Computed values

According to r²SCAN, an O atom (bonded to 1 In and 2 Ga; 3.86 Å from the defect) at an O vacancy holding one H (charge -1; as H on metal; the missing O was bonded to 3 In and 1 Ga; nearest metals In at 2.1 Å, In at 2.3 Å, Ga at 2.4 Å, In at 2.6 Å and Ga at 3.7 Å) in InGaZnO4 in the amorphous phase (remark: not checked against measurements; a learned potential made the glass; metals trap two of the electrons, and in HSE06 such forms are almost never as stable as charge +1; without the cell's charged background, about 0.2 eV higher per unit of positive charge; with the core hole its sign may differ) has an initial-state O 1s binding-energy shift (relative to its element's mean in the defect-free film) of 0.13 eV and an initial-state O 1s binding-energy shift (relative to the same atom without the defect) of 0.01 eV.
At the LAK on r²SCAN geometries level, an O atom (bonded to 3 Ga at 1.84 to 1.88 Å) in amorphous gallium zinc oxide with an atomic Ga:Zn ratio of 5:1 (quenched structure 2, no defects) (remark: such values missed their lab check; a learned potential made the glass) shows a quadrupole coupling C_Q of ¹⁷O of 4.73 MHz.
According to LAK ΔSCF on r²SCAN geometries, an O atom (neighbours Ga at 1.81 Å (which has 4 O), Ga at 1.87 Å (4 O), Zn at 1.95 Å (4 O)) in amorphous multicomponent oxide with In, Ga and Zn cations in a mole ratio of 4:1:1 (quenched structure 2, no defects) (remark: not checked against measurements; a learned potential made the glass) has a core-level O 1s binding-energy shift (relative to its element's mean in the defect-free film) of 0.64 eV.
At the optB88-vdW//rev-vdW-DF2 level, MoOCl2 on the (110) surface of molybdenum (remark: the same calculation in rev-vdW-DF2 missed its lab check on binding energies; some starts fell apart, so it may be short-lived) shows a harmonic free energy of adsorption at 10 Pa (200 °C) of -3.56 eV, a harmonic free energy of adsorption at 10 Pa (300 °C) of -3.27 eV and a harmonic free energy of adsorption at 10 Pa (400 °C) of -2.98 eV.
At the rev-vdW-DF2 level, the surface reaction NH2NH_ads → NHNH_ads + H_ads on single-crystal W(110) (remark: not checked against measurements) shows a reaction energy (each species adsorbed separately) of -0.81 eV.
According to ωB97M-V//ωB97X-D3(BJ), the gas-phase dissociation Mo(NtBu)Me2⁺ → MoMe2⁺ + NtBu (remark: not checked against measurements) has a dissociation energy at 0 K of 5.34 eV.
According to DD-r²SCAN, manganese replacing hafnium in monoclinic hafnia (net spin moment: 4 μB for charge -1, 5 μB for charge -2) (remark: such values missed their lab check) has an emission width at 0 K (electron capture at charge -1) of 0.67 eV.
At the HSE06 (relaxed in HSE06) + transition-state theory with r²SCAN prefactors level, interstitial hydrogen in amorphous gallium zinc oxide (Ga:Zn = 1:5) (number of atoms: 150, sample index: 2) (remark: a learned potential made the glass; the activation energy is too high, to judge by measurements) shows a log10 of the defect's diffusivity in cm²/s (at 100 °C, Fermi level at the conduction band minimum, with trapping at charge -1) of -18.3, a log10 of the defect's diffusivity in cm²/s (at 200 °C, Fermi level at the conduction band minimum, with trapping at charge -1) of -14.7, a log10 of the defect's diffusivity in cm²/s (at 300 °C, Fermi level at the conduction band minimum, with trapping at charge -1) of -12.4 and a log10 of the defect's diffusivity in cm²/s (at 400 °C, Fermi level at the conduction band minimum, with trapping at charge -1) of -10.7.
According to LAK, MoSi2-type Ti2Zn (geometry optimized at the r²SCAN level) has a ballistic conductance per area (across the (001) plane) of 0.525 ×10¹⁵ S/m², a ballistic conductance per area (across the (100) plane) of 0.696 ×10¹⁵ S/m², a ballistic conductance per area (across the (110) plane) of 0.704 ×10¹⁵ S/m², a ballistic conductance per area (across the (101) plane) of 0.685 ×10¹⁵ S/m² and a ballistic conductance per area (across the (111) plane) of 0.701 ×10¹⁵ S/m².
According to PBEsol on r²SCAN geometries, vacancy-assisted silicon migration in titanium diboride (TiB2) (P6/mmm) (on the Ti sublattice, in a pair with one Ti vacancy) (remark: not checked against measurements; may not be converged with the cell's size) has a solute-vacancy binding energy (positive if they attract) of 0.57 eV.
At the PBE0-D3(BJ) on r²SCAN+rVV10 geometries level, one CO2 molecule in hydrogenated amorphous silicon carbide (SiC:H) with 42% H (modelled as Si40C44H60) (remark: not checked against measurements; the glass is a bond-switching model; for the intact gas, which may also react with the glass; in some cells the barrier is only a lower bound for its path) shows a barrier to permeation (highest point of the easiest path through the glass, relative to the free gas, median over 5 cells) of 1.64 eV and a barrier to diffusion (highest point of the easiest path through the glass, relative to the lowest site, median over 5 cells) of 1.54 eV.
At the PBE0-D3(BJ)//ωB97X-D3(BJ) level, the gas-phase dissociative electron attachment e⁻ + Ir(iPr-amd)(CO)2 → Ir(iPr-amd)(CO)⁻ + CO (iPr-amd: N,N'-diisopropylacetamidinato) (remark: not checked against measurements) shows a thermochemical threshold energy at 0 K of 1.83 eV.
According to r²SCAN-D4//ωB97X-D3(BJ), the gas-phase dissociation Ba(OH) → Ba + OH (remark: not checked against measurements) has a bond dissociation energy at 0 K of 4.80 eV.
According to B2GP-PLYP-D3(BJ)//ωB97X-D3(BJ), gaseous TiCpBr (name: bromo(cyclopentadienyl)titanium) (remark: the singlet is spin-contaminated, so the true gap is probably about twice this) has an electronic energy of the singlet relative to the triplet of 0.36 eV.
At the r²SCAN+rVV10 level, the reaction Cl* + H* → HCl(g) (recombinative desorption) at two neighbouring atoms of a step's edge (Si-Cl and Si-H) on otherwise H-covered Si(001)-2×1 with unrebonded SB steps (4.73 nm² cell) (remark: not checked against measurements; its electronic state is in doubt) shows a reaction energy (to the separated products) of 3.11 eV.
According to rev-vdW-DF2, CH3NC(CH3)O adsorbed on Ru(10-11) has a net Bader charge on the adsorbate of -0.71 e, a work function change on adsorption (one adsorbate per 0.93 nm²) of -0.97 eV and a highest harmonic wavenumber of the adsorbate of 3047 cm-1.